Computed values

Formula; Case; Functional; Remark; Result
amorphous phase of In-Ga-Zn-O with 1:3:6 cation stoichiometry; Zn atom (bonded to 5 O at 1.90 to 2.19 Å), defect-free, melt-quenched sample 3; HSE06 on r²SCAN geometries; "such values missed their lab check; a learned potential made the glass"; zinc-67 quadrupolar coupling C_Q 26.0 MHz
reaction iPr-amd* → CH3CH(CH2)NC(CH3)NCH(CH3)CH3* + H* on Al-terminated θ-CuAl2(001); iPr-amd: N,N'-diisopropylacetamidinate; optB88-vdW//rev-vdW-DF2; the same calculation in rev-vdW-DF2 missed its lab check; transition-state energy relative to the adsorbed reactant 1.44 eV
amorphous In-Ga-Zn oxide (In:Ga:Zn = 1:4:1); "Ga atom (bonded to 4 O; 3.33 Å from the defect) at an O vacancy holding two H (charge +2; as one H on metal and a hydroxyl; the missing O was bonded to 1 In and 2 Ga; nearest metals Ga at 1.6 Å, Ga at 2.0 Å, In at 2.6 Å, Ga at 3.2 Å and Ga at 3.3 Å)"; DFT-r2SCAN; "not checked against measurements; a learned potential made the glass; without the cell's charged background, about 0.2 eV higher per unit of positive charge; with the core hole its sign may differ"; "Ga 1s binding energy shift in the initial-state approximation, relative to the Ga mean in the pristine film -0.12 eV; initial-state gallium 1s core-electron binding energy minus that of the same atom without the defect -0.02 eV"
MeCp-precovered Ir(111) (1.9 ligands/nm²) with adsorbed OH; slab area 1.61 × 10⁻¹⁴ cm² per cell; r²SCAN+rVV10//rev-vdW-DF2; "the same calculation in rev-vdW-DF2 missed its lab check on clean surfaces; the clean surface's cell may differ in width"; adsorption energy difference from the bare surface (positive if weaker) -0.07 eV